Computed values

Calculations on the reaction GaCH3(g) → GaCH3* (adsorption of a growth species) on clean AlN(10$\bar{1}$0) surface (1.23 nm² cell) with ωB97M-V//r2SCAN+rVV10 (remark: not checked against measurements) yield a reaction energy for adsorption (negative if exothermic) of -2.26 eV.
Calculations on AlCl3 adsorbed on bare zinc-blende ZnS(110) (coverage 0.82 per nm², intact) with rev-vdW-DF2//r2SCAN+rVV10 (remark: the same calculation in r2SCAN+rVV10 missed its lab check) yield an adsorption energy with respect to 1/2 Al$_{2}$Cl$_{6}$(g) of -1.15 eV.
Calculations on AlMe2Cl adsorbed on Si(111), with one CH3 on each top Si atom (coverage 0.87 per nm², intact) with ωB97M-V//r2SCAN+rVV10 (remark: not checked against measurements) yield a binding energy relative to ½ (Me2AlCl)2 in the gas phase (negative = more stable than the free molecule) of 0.16 eV.
Calculations on BH$_{3}$/α-cristobalite SiO$_{2}$(101), single-silanol density 4.9 nm⁻² (coverage 0.61 per nm², intact) with RPBE-D3//r2SCAN+rVV10 (remark: the same calculation in r2SCAN+rVV10 missed its lab check) yield an adsorption energy with respect to 1/2 B$_{2}$H$_{6}$(g) of 0.24 eV.
With HSE06-D3//r2SCAN+rVV10, we obtain for AlCl3 on clean Ge(100)-p(2×2) with buckled dimers (adsorbed as the whole molecule, 0.78 per square nanometre) (remark: the same calculation in r2SCAN+rVV10 missed its lab check) an adsorption energy with respect to 1/2 Al$_{2}$Cl$_{6}$(g) of -1.24 eV.
With RPBE-D3//r2SCAN+rVV10, we obtain for AlCl3 adsorbed on graphite(0001) (coverage 0.77 per nm², intact) (remark: not checked against measurements) an adsorption energy with respect to 1/2 Al$_{2}$Cl$_{6}$(g) of 0.05 eV.
With ωB97M-V//r2SCAN+rVV10, we obtain for AlCl3 on the clean rutile TiO2(110) surface (adsorbed as the whole molecule, 0.87 per square nanometre) (remark: not checked against measurements; depends on the slab's thickness) an adsorption energy with respect to 1/2 Al$_{2}$Cl$_{6}$(g) of -1.94 eV.
Calculations on adsorbed TMA on clean tantalum (110) (coverage 0.81 per nm², intact) with r2SCAN+rVV10 in VASP (remark: this method missed its lab check; at best metastable, as a reacted form is lower in r2SCAN+rVV10) yield an adsorption energy relative to half a TMA dimer in the gas phase of -1.59 eV.